Crystal & Symmetry & Theory & Formation energy [eV/atom] \\
\hline
C₄MoSiTi₂ & P3m1 & TM & 0.05 \\